compound & space group & system & method & remark & result \\
\hline
c-Si & - & F interstitial defect, 1E20 defects/cc, defect charge -1, free-carrier scattering off & PBEsol (partly with r²SCAN force constants) + T-matrix and Boltzmann transport & the same calculation in r2SCAN missed its lab check on dopants that give free carriers & reduction of the lattice thermal conductivity at 300 K 33 %; added thermal resistivity at 300 K 3.7 m K/kW \\
c-BP & - & C interstitial defect, 1 × 10²⁰ cm⁻³ defects in the +1 charge state, 1 unpaired electron each, excluding scattering by free carriers & r²SCAN + T-matrix and Boltzmann transport & this method missed its lab check on dopants that give free carriers; leaves out scattering by the defect's spin or reorientation & reduction of the lattice thermal conductivity at 300 K 59 %; added thermal resistivity at 300 K 3.0 m K/kW \\
3C-SiC & - & Ca at the C position, defect charge +3, spin moment 1 μ_B, off-site Ca configuration, n_def = 1×10²⁰ cm⁻³, scattering by free carriers excluded & HSE06 (partly with r²SCAN force constants) + T-matrix and Boltzmann transport & the same calculation in r2SCAN missed its lab check on dopants that give free carriers; the defect's scattering is probably a little low; leaves out scattering by the defect's spin or reorientation; may not be converged in the phonon mesh; from a small supercell, whose images affect the defect strongly & reduction of the lattice thermal conductivity at 300 K 70 %; added thermal resistivity at 300 K 4.3 m K/kW \\
ZB GaAs & - & Te at the As position, 1E20 defects/cc, defect charge +1, free-carrier scattering off & HSE06 (partly with r²SCAN force constants) + T-matrix and Boltzmann transport & the same calculation in r2SCAN missed its lab check on dopants that give free carriers; the defect's scattering is probably a little low & reduction of the lattice thermal conductivity at 300 K 25 %; added thermal resistivity at 300 K 7.4 m K/kW \\
cubic AlAs & - & Sn at the Al position, 1E20 defects/cc, defect charge +1, free-carrier scattering off & r²SCAN + T-matrix and Boltzmann transport & this method missed its lab check on dopants that give free carriers; the defect's scattering is probably a little low & reduction of the lattice thermal conductivity at 300 K 61 %; added thermal resistivity at 300 K 16 m K/kW \\
BN & F-43m & H on N's site, charge -2, H relaxed off the site, like an interstitial beside a vacancy, no free-carrier scattering, 1e20 defects/cm³ & PBEsol (partly with r²SCAN force constants) + T-matrix and Boltzmann transport & the same calculation in r2SCAN missed its lab check on dopants that give free carriers; the defect's scattering is probably a little low; from a small supercell, whose images affect the defect strongly; rough, as a distortion around the defect is nearly unstable & reduction of the lattice thermal conductivity at 300 K 60 %; added thermal resistivity at 300 K 1.7 m K/kW \\
alpha-Al2O3 & R-3c & Mn on Al's site, charge +1, 3 unpaired electrons, no free-carrier scattering, 1e20 defects/cm³, averaged over directions & HSE06 (partly with r²SCAN force constants) + T-matrix and Boltzmann transport & the same calculation in r2SCAN missed its lab check on dopants that give free carriers; the defect's scattering is probably a little low; leaves out scattering by the defect's spin or reorientation & reduction of the lattice thermal conductivity at 300 K 7.7 %; added thermal resistivity at 300 K 2.2 m K/kW \\
beta-Si₃N₄ & P6₃/m, no. 176 & P at the N position, 1E20/cm³ uncharged P substituting for 6h N, relaxed off-site, avg. over all directions & r²SCAN + T-matrix and Boltzmann transport & this method missed its lab check; may not be converged in the phonon mesh; this method makes the pure crystal's conductivity far too high; a defect's relative effect may be much too large & reduction of the lattice thermal conductivity at 300 K 49 % \\